Calculated properties

With r2SCAN+rVV10, we obtain for a C atom (bonded to 3 H and Si; one of 3 alike) of intact adsorbed SiMe3(NMe2) on bare NiSi(010), in the setting Pnma, whose b is the shortest axis (coverage 0.89 per nm²) (remark: the thin slab distorts; the surface is metastable, as it has a lower form) a distance from C to its nearest bonded H neighbour of 1.09 Å, a largest bonded C–H distance of 1.10 Å, a bond length d(C-Si) of 1.85 Å and a vertical distance above the highest heavy atom of the adsorbate-free surface of 2.7 Å.

Calculations on a single Ir adatom on a pseudomorphic Cu bilayer on Ir(111) with RPBE (remark: the same calculation in r2SCAN+rVV10 missed its lab check on metal adatoms; the adatom is metastable, as it's lower once it enters or rearranges the surface; it's partly embedded in the top layer; the added element's arrangement is assumed) yield an adatom binding energy relative to the free atom (negative = bound) of -3.948 eV.

Calculations on ZrB₂ (P6/mmm, no. 191) (AlB₂-type, (0001)[2-1-10] shear, other stress components relaxed) with r²SCAN yield a strain perpendicular to the slip plane at a shear strain of 1.4% of 0.0 %, a strain perpendicular to the slip plane at a shear strain of 3.5% of 0.2 %, a strain perpendicular to the slip plane at a shear strain of 7% of 0.7 %, a strain perpendicular to the slip plane at a shear strain of 10.5% of 1.4 %, a strain perpendicular to the slip plane at a shear strain of 14% of 2.6 % and a strain perpendicular to the slip plane at a shear strain of 17.5% of 3.9 %.

Calculations on AlH₂(N(CH₃)₂)(a) → AlH₂(a) + N(CH₃)₂(a) on mixed Al/Ir-terminated IrAl (110) with harmonic transition-state theory on r2SCAN+rVV10//rev-vdW-DF2 (remark: the same calculation in rev-vdW-DF2 missed its lab check on barriers; a bond is so stretched that an adsorbate may be little more than its pieces) yield a log10(kf/s⁻¹) at 200 °C of 0.0, a log10(kf/s⁻¹) at 300 °C of 1.9, a log10(kf/s⁻¹) at 400 °C of 3.3 and a lg(k_rev/s⁻¹) at 300 °C, site-normalised, unit coverages of 10.0.

Calculations on the gas-phase reaction e + CdO → Cd⁺ + O + 2e with PBE0-D3(BJ)//ωB97X-D3(BJ) (remark: not checked against measurements; the neutral has a lower form) yield a thermochemical reaction threshold ΔE(0 K) of 9.61 eV.

With ωB97X-D3(BJ), we obtain for the reactant complex of the gas-phase ligand exchange MoH2Cp2 + AlH3 → MoH3Cp + AlH2Cp (spin multiplicity 1) an entropy relative to the separated reactants at 298 K and 1 bar of -141.7 J/(mol K), a length of the extra molybdenum-aluminum bond connecting the two reaction partners of 2.93 Å, a Mayer bond order (MBO) of the additional Mo–Al bond linking the reactants of 0.39, a length of the extra hydrogen-aluminum bond connecting the two reaction partners of 1.92 Å, a Mayer bond order (MBO) of the additional H–Al bond linking the reactants of 0.21 and a sum of Hirshfeld atomic charges Σq over the fragment from reactant 1 of 0.40 e.

With RPBE//r2SCAN+rVV10, we obtain for the etch reaction MgCl2(s) + HBr(g) → MgClBr(g) + HCl(g) of MgCl₂(s) (R-3m) (remark: only r2SCAN+rVV10 has a lab check's verdict) an overall energy of reaction per atom etched of 1.44 eV.

With r2SCAN-D4//ωB97X-D3(BJ), we obtain for the gas-phase dissociation RhCp(py) → RhCp + pyridine (py: pyridine) (remark: not checked against measurements) a dissociation energy at 0 K of 2.29 eV.

With HSE06, we obtain for HfO₂ with the monoclinic P21/c structure, In acceptors on 18.8% of the cation sublattice, O-site vacancies (4.69%) providing charge compensation (no applied stress, one SQS realization with cell contents Hf₂₆In₆O₆₁) (remark: not checked against measurements) a mean high-frequency relative permittivity of 4.14.

With transition-state theory on rev-vdW-DF2//r2SCAN+rVV10, we obtain for the reaction phenol → C6H5O* + H* (by C-H scission, on the surface's metal atoms) on TiN (100), bare (supercell area 1.16 nm², p_gas = 10 Pa) (remark: this method missed its lab check on sticking probabilities; with estimated vibrations) an Arrhenius activation energy of the reaction from the adsorbed state at 250 °C of 1.44 eV, a base-10 logarithm of the unimolecular rate constant from the adsorbed state in s⁻¹ at 250 °C of -1.3, a log10 of the rate constant of the reverse reaction in s⁻¹ at 250 °C of 6.8 and a decadic logarithm of the reaction probability per incident molecule at 250 °C of -10.5.

Calculations on the undissociated screw dislocation in GaSb (F-43m, no. 216) (Burgers vector 1/2⟨110⟩, line along ⟨110⟩, core structure: shuffle set, in the middle of a six-membered ring, dipole array with cores 21 Å apart) with r²SCAN (remark: not checked against measurements) yield an Ec at r0 = b of 0.370 eV/Å, a total dislocation energy per unit length, core plus elastic of 0.701 eV/Å, a prelogarithmic energy factor of 0.307 eV/Å and a volume change per unit length of dislocation of 1.7 Å³/Å.

With LAK on r2SCAN geometries, we obtain for an O atom (bonded to 1 In, 1 Ga and 1 Zn; 3.74 Å from the defect) at an O vacancy holding one H (charge -1; as H on metal; the missing O was bonded to 1 In and 2 Ga; nearest metals Ga at 1.6 Å, Ga at 1.8 Å, In at 2.3 Å, Zn at 3.2 Å and Zn at 3.2 Å) in low-density amorphous structure of InGaZnO₄ at 4.75 grams per cubic centimetre (remark: such values missed their lab check; a learned potential made the glass; metals trap two of the electrons, and in HSE06 such forms are almost never as stable as charge +1) an oxygen-17 quadrupolar coupling C_Q of 4.42 MHz.